Calculated properties

hybrid DFT (HSE06) predicts that a Bi_Ti center in rhombohedral InTi3N (space group R-3m, no. 166) (1 out of 21) has a theoretical energy of the lowest unoccupied state relative to the highest occupied state of 0.000 eV.
evGW0@r2SCAN predicts that a V_H⁰ center in cubic Li4HF3 (space group Pm-3m, no. 221) (32-atom simulation cell) has a theoretical energy of the lowest unoccupied state relative to the highest occupied state of 4.838 eV.
DFT (PBEsol) predicts that an Al_In center (next to 2 P and 2 Sb) in orthorhombic In5PAs2Sb2 (space group Imm2, no. 44) (10% Al substitution) has a theoretical energy of the lowest unoccupied state relative to the highest occupied state of 0.000 eV.
DFT (PBEsol) predicts that a Bi_Na⁰ center in rhombohedral BiNa2Cs (space group R-3m, no. 166) (32-atom simulation cell) has a theoretical energy of the lowest unoccupied state relative to the highest occupied state of 0.000 eV.
HSE06+D3(BJ) gives a P_Ga center in hexagonal gallium telluride (space group P63/mmc, no. 194) (25% P substitution) a theoretical energy of the lowest unoccupied state relative to the highest occupied state of 0.000 eV.
rev-vdW-DF2 gives a Ga_Al⁰ center (next to 1 N) in monoclinic AlGa2NP2 (space group Cm, no. 8) (36-atom simulation cell) a theoretical energy of the lowest unoccupied state relative to the highest occupied state of 0.000 eV.
DFT (r2SCAN) predicts that a P_Cu center in spinel GeCu2O4 (space group I41/amd, no. 141) (1 out of 8) (remark: doubtful: the moment doesn't fit the electron count, so bands are partly filled on this k-mesh) has a theoretical energy of the lowest unoccupied state relative to the highest occupied state of 0.000 eV.
DFT (r2SCAN) predicts that a P_Si center in orthorhombic Mg2Li4SiGe (space group Cmm2, no. 35) (1 out of 4) (remark: doubtful: the moment doesn't fit the electron count, so bands are partly filled on this k-mesh) has a theoretical energy of the lowest unoccupied state relative to the highest occupied state of 0.000 eV.
hybrid DFT (HSE06) gives Sb substituting for Te (next to 6 Sn) in Pb2Sn2SeTe3 (space group R3m) (16.7% Sb) a theoretical energy of the lowest unoccupied state relative to the highest occupied state of 0.000 eV.
DFT (r2SCAN) predicts that a V_Sr⁰ center (site 3 of 3) in triclinic Ga3Sr3N5 (space group P-1, no. 2) (44-atom simulation cell) has a theoretical energy of the lowest unoccupied state relative to the highest occupied state of 0.199 eV.
DFT (LDA) predicts that a Br_Se center (site 2 of 2) in trigonal CrV2S4Se2 (space group P3m1, no. 156) (1 out of 8) (remark: doubtful: the moment doesn't fit the electron count, so bands are partly filled on this k-mesh) has a theoretical energy of the lowest unoccupied state relative to the highest occupied state of 0.000 eV.
HISS gives orthorhombic MoGe5N8 (space group Pmna, no. 53) (distant dopant pair) a theoretical energy of the lowest unoccupied state relative to the highest occupied state of 1.558 eV, a net magnetic moment of the simulation cell (spin only) of 4 μ_B and a largest atomic spin magnetic moment of 1.301 μ_B.
DFT (r2SCAN) gives Sb substituting for N (site 2 of 4) in Ga5AlN4As2 (space group Cm) (1 in 12) a theoretical energy of the lowest unoccupied state relative to the highest occupied state of 0.000 eV.
hybrid DFT (HSE06) gives Ga substituting for Ru in BaLaNiRuO6 (space group I-4) (1 in 4) a theoretical energy of the lowest unoccupied state relative to the highest occupied state of 1.039 eV, a net magnetic moment of the simulation cell (spin only) of 15 μ_B and a largest atomic spin magnetic moment of 1.838 μ_B.
hybrid DFT (HSE06) predicts that a Cu_Ge center (site 2 of 2) in 4H-germanium (space group P63/mmc, no. 194) (1 out of 32) (remark: doubtful: the cell isn't fully relaxed) has a theoretical energy of the lowest unoccupied state relative to the highest occupied state of 0.000 eV.
hybrid DFT (HSE06) predicts that a Sn_Sb center in tetragonal In6P2As3Sb (space group P-4m2, no. 115) (1 out of 4) has a theoretical energy of the lowest unoccupied state relative to the highest occupied state of 0.000 eV and a largest atomic spin magnetic moment of 0.231 μ_B.